WC run on In, (001) slab, ~12 Å thick finished: work function = 3.97 eV
GGA-PBEsol run on ordered Cd₀.₇₅Zn₀.₂₅O (C2/m, No. 12), (010) facet, film thickness 4.9 Å finished: ionization potential = 5.01 eV
HSE06@PBE run on BiSbSeTe₂, 2D form finished: electron affinity = 4.29 eV
GGA-PBEsol run on TiNbSi₄ (Amm2, No. 38), (010) facet, film thickness 3.5 Å finished: density of states within about 0.2 eV of the Fermi level = 0.967 states/eV per atom
r²SCAN run on W₂MoGe₂Si₄ (Cm, No. 8) finished: density of states within about 0.4 eV of the Fermi level = 0.132 states/eV per atom
r²SCAN run on CuTe (Fm-3m, No. 225), (110) facet, film thickness 3.8 Å finished: work function = 5.13 eV
GGA-PBE run on ZrN (P6₃/mmc, No. 194), (10-10) facet, film thickness 11.0 Å (remark: doubtful: it includes the strain energy of another functional's geometry) finished: surface energy = 2.05 J/m²
DFT-LDA run on LiSbF₂Br₂ (Pmn2₁, No. 31), (100) facet, film thickness 7.8 Å finished: electron affinity = 3.86 eV
GGA-PBEsol run on TiTaCN (R3m), neutral N-on-C antisite, 28-atom cell finished: density of states within about 0.4 eV of the Fermi level = 0.341 states/eV per atom
GGA-PBEsol run on SrTiO2Se (P4mm), neutral Se vacancy, 30-atom cell, from the pure elements finished: defect formation energy = 3.07 eV
GGA-PBE run on bcc Fe (Im-3m, No. 229), (001) facet, film thickness 9.9 Å finished: density of states within about 0.2 eV of the Fermi level = 1.152 states/eV per atom, spin polarisation near the Fermi level = -13.22 %, largest spin moment on one atom = 2.922 μB
GGA-PBEsol run on MgPbSSe (R3m), (11-20) surface, 6.1 Å film finished: electron affinity = 3.83 eV